Simulation summary

the reaction Rh(CH2CHCH2)2(CH2CHCH)* → Rh(CH2CHCH2)2* + CH2CHCH* on Rh(211); harmonic transition-state theory on optB88-vdW//rev-vdW-DF2 (remark: the same calculation in rev-vdW-DF2 missed its lab check on barriers; the saddle is mainly another motion than the bond's breaking); base-10 logarithm of the forward reaction rate constant in s⁻¹ at 200 °C: 11.6; base-10 logarithm of the forward reaction rate constant in s⁻¹ at 300 °C: 11.9; base-10 logarithm of the forward reaction rate constant in s⁻¹ at 400 °C: 12.0; base-10 logarithm of the per-site reverse rate constant in s⁻¹ at 300 °C and unit coverages: 7.1
CH2OH(a) → CH2(a) + OH(a) on the Si-terminated (111) surface of TiSi2 with the C54 structure; harmonic transition-state theory on r2SCAN+rVV10//rev-vdW-DF2 (remark: the same calculation in rev-vdW-DF2 missed its lab check on barriers); base-10 logarithm of the forward reaction rate constant in s⁻¹ at 200 °C: 5.4; base-10 logarithm of the forward reaction rate constant in s⁻¹ at 300 °C: 6.7; base-10 logarithm of the forward reaction rate constant in s⁻¹ at 400 °C: 7.7; base-10 logarithm of the per-site reverse rate constant in s⁻¹ at 300 °C and unit coverages: -3.7
dissociation of CH3C* into CH2C* and H* on Si-terminated hexagonal MoSi2(10-11); harmonic transition-state theory on RPBE//rev-vdW-DF2; base-10 logarithm of the forward reaction rate constant in s⁻¹ at 200 °C: 8.1; base-10 logarithm of the forward reaction rate constant in s⁻¹ at 300 °C: 8.8; base-10 logarithm of the forward reaction rate constant in s⁻¹ at 400 °C: 9.4; base-10 logarithm of the per-site reverse rate constant in s⁻¹ at 300 °C and unit coverages: 8.2
reaction CH3NC(CH3)NCH2* + O* → CH3NC(CH3)NCH* + OH* on the Ir(111) surface; harmonic transition-state theory on r2SCAN+rVV10//rev-vdW-DF2 (remark: the same calculation in rev-vdW-DF2 missed its lab check on barriers); log10 k_fwd (s⁻¹ per site, unit coverages) at 200 °C: -1.4; log10 k_fwd (s⁻¹ per site, unit coverages) at 300 °C: 1.2; log10 k_fwd (s⁻¹ per site, unit coverages) at 400 °C: 2.9; base-10 logarithm of the per-site reverse rate constant in s⁻¹ at 300 °C and unit coverages: 3.6
O2* dissociation to 2 O* on Ru(10-15) pre-covered with 8.9 O atoms/nm², 1.35 nm² cell; harmonic transition-state theory on rev-vdW-DF2 (remark: this method missed its lab check on clean surfaces' barriers; the layer rearranges into a higher form than its reference, and a lower one may exist; the search may have missed a lower arrangement of the layer); base-10 logarithm of the forward reaction rate constant in s⁻¹ at 200 °C: 9.1; base-10 logarithm of the forward reaction rate constant in s⁻¹ at 300 °C: 9.8; base-10 logarithm of the forward reaction rate constant in s⁻¹ at 400 °C: 10.3; base-10 logarithm of the per-site reverse rate constant in s⁻¹ at 300 °C and unit coverages: -7.1
elementary step CH2CCH2* + * → CH2CCH* + H* on Mo(111); harmonic transition-state theory on optB88-vdW//rev-vdW-DF2 (remark: the same calculation in rev-vdW-DF2 missed its lab check on barriers); base-10 logarithm of the forward reaction rate constant in s⁻¹ at 200 °C: 9.5; base-10 logarithm of the forward reaction rate constant in s⁻¹ at 300 °C: 10.0; base-10 logarithm of the forward reaction rate constant in s⁻¹ at 400 °C: 10.5; base-10 logarithm of the per-site reverse rate constant in s⁻¹ at 300 °C and unit coverages: 3.4; log10 of the reactive sticking coefficient at 300 °C: 0.0
CH3C(CH2)NC(CH3)NC(CH2)CH3* decomposition to CH3C(CH2)NC(CH3)NCCH3* + CH2* on an Ni-terminated δ-Ni2Si(100) slab with axes labelled so that b < a < c; harmonic transition-state theory on rev-vdW-DF2 (remark: this method missed its lab check on barriers); base-10 logarithm of the forward reaction rate constant in s⁻¹ at 200 °C: -3.2; base-10 logarithm of the forward reaction rate constant in s⁻¹ at 300 °C: -0.3; base-10 logarithm of the forward reaction rate constant in s⁻¹ at 400 °C: 1.8; base-10 logarithm of the per-site reverse rate constant in s⁻¹ at 300 °C and unit coverages: 9.1
SiBr2N(CH3)2(ads) → SiBrN(CH3)2(ads) + Br(ads) on Si-terminated tetragonal WSi2(112); harmonic transition-state theory on r2SCAN+rVV10//rev-vdW-DF2 (remark: the same calculation in rev-vdW-DF2 missed its lab check on barriers); base-10 logarithm of the forward reaction rate constant in s⁻¹ at 200 °C: 11.2; base-10 logarithm of the forward reaction rate constant in s⁻¹ at 300 °C: 11.5; base-10 logarithm of the forward reaction rate constant in s⁻¹ at 400 °C: 11.6; base-10 logarithm of the per-site reverse rate constant in s⁻¹ at 300 °C and unit coverages: 9.1
cleavage of chlorine from surface-bound SiCl3CH3, with SiCl2CH3 and Cl both staying adsorbed, on NbSi2(10-12) terminated by silicon; harmonic transition-state theory on optB88-vdW//rev-vdW-DF2 (remark: the same calculation in rev-vdW-DF2 missed its lab check on barriers); base-10 logarithm of the forward reaction rate constant in s⁻¹ at 200 °C: 6.1; base-10 logarithm of the forward reaction rate constant in s⁻¹ at 300 °C: 7.2; base-10 logarithm of the forward reaction rate constant in s⁻¹ at 400 °C: 7.9; base-10 logarithm of the per-site reverse rate constant in s⁻¹ at 300 °C and unit coverages: 0.1; log10 of the reactive sticking coefficient at 300 °C: -4.6
reaction Co(Me-amd)* + H* → Co* + HMe-amd* on Co(0001), HMe-amd: N,N'-dimethylacetamidine, Me-amd: N,N'-dimethylacetamidinate; harmonic transition-state theory on rev-vdW-DF2 (remark: this method missed its lab check on barriers; the saddle is only one stage's, and another may be higher; DFT didn't follow the whole path); log10 k_fwd (s⁻¹ per site, unit coverages) at 200 °C: -3.0; log10 k_fwd (s⁻¹ per site, unit coverages) at 300 °C: -0.1; log10 k_fwd (s⁻¹ per site, unit coverages) at 400 °C: 1.9; base-10 logarithm of the per-site reverse rate constant in s⁻¹ at 300 °C and unit coverages: 4.9
Al(CH2CHCH2)I2(ads) → AlI2(ads) + CH2CHCH2(ads) on mixed-terminated (Al/Ir) IrAl(110); harmonic transition-state theory on RPBE//rev-vdW-DF2; base-10 logarithm of the forward reaction rate constant in s⁻¹ at 200 °C: 6.5; base-10 logarithm of the forward reaction rate constant in s⁻¹ at 300 °C: 7.8; base-10 logarithm of the forward reaction rate constant in s⁻¹ at 400 °C: 8.6; base-10 logarithm of the per-site reverse rate constant in s⁻¹ at 300 °C and unit coverages: 5.4; log10 of the reactive sticking coefficient at 300 °C: 0.0
SiCl3I_ad → SiCl2I_ad + Cl_ad on RhSi(011) (MnP-type, Si-terminated, axes b < a < c); harmonic transition-state theory on optB88-vdW//rev-vdW-DF2 (remark: the same calculation in rev-vdW-DF2 missed its lab check on barriers; further bonds break past the saddle); base-10 logarithm of the forward reaction rate constant in s⁻¹ at 200 °C: 9.9; base-10 logarithm of the forward reaction rate constant in s⁻¹ at 300 °C: 10.4; base-10 logarithm of the forward reaction rate constant in s⁻¹ at 400 °C: 10.8; base-10 logarithm of the per-site reverse rate constant in s⁻¹ at 300 °C and unit coverages: -2.3; log10 of the reactive sticking coefficient at 300 °C: -0.3
elementary step SiH3I* → SiH3* + I* at the Ni/Si-terminated (111) surface of NiSi; harmonic transition-state theory on rev-vdW-DF2 (remark: this method missed its lab check on barriers; the saddle is mainly another motion than the bond's breaking); base-10 logarithm of the forward reaction rate constant in s⁻¹ at 200 °C: 9.8; base-10 logarithm of the forward reaction rate constant in s⁻¹ at 300 °C: 10.1; base-10 logarithm of the forward reaction rate constant in s⁻¹ at 400 °C: 10.4; base-10 logarithm of the per-site reverse rate constant in s⁻¹ at 300 °C and unit coverages: -1.7; log10 of the reactive sticking coefficient at 300 °C: -1.1
reaction Ti(N(CH3)2)2(NH2)Cl2* → Ti(N(CH3)2)2(NH)Cl2* + H* on N/Ti-terminated TiN(100); harmonic transition-state theory on optB88-vdW//rev-vdW-DF2 (remark: the same calculation in rev-vdW-DF2 missed its lab check on barriers); base-10 logarithm of the forward reaction rate constant in s⁻¹ at 200 °C: 1.3; base-10 logarithm of the forward reaction rate constant in s⁻¹ at 300 °C: 3.3; base-10 logarithm of the forward reaction rate constant in s⁻¹ at 400 °C: 4.7; base-10 logarithm of the per-site reverse rate constant in s⁻¹ at 300 °C and unit coverages: 5.8
the reaction SiI2N(C(CH3)(NCH(CH3)2))(CH(CH3)2)* → SiIN(C(CH3)(NCH(CH3)2))(CH(CH3)2)* + I* on Co/Si-terminated CoSi(100); harmonic transition-state theory on r2SCAN+rVV10//rev-vdW-DF2 (remark: the same calculation in rev-vdW-DF2 missed its lab check on barriers; close to its periodic image, so may depend on the cell's size; no saddle, as the path falls straight to the products; the slab's lower magnetic state isn't used); base-10 logarithm of the forward reaction rate constant in s⁻¹ at 200 °C: 13.0; base-10 logarithm of the forward reaction rate constant in s⁻¹ at 300 °C: 13.1; base-10 logarithm of the forward reaction rate constant in s⁻¹ at 400 °C: 13.1; base-10 logarithm of the per-site reverse rate constant in s⁻¹ at 300 °C and unit coverages: 5.9
the reaction Ti(N(CH3)2)2Cl* → Ti(N(CH3)2)Cl* + N(CH3)2* on Al-terminated Al3Ti(110); harmonic transition-state theory on optB88-vdW//rev-vdW-DF2 (remark: the same calculation in rev-vdW-DF2 missed its lab check on barriers); base-10 logarithm of the forward reaction rate constant in s⁻¹ at 200 °C: 4.2; base-10 logarithm of the forward reaction rate constant in s⁻¹ at 300 °C: 5.7; base-10 logarithm of the forward reaction rate constant in s⁻¹ at 400 °C: 6.8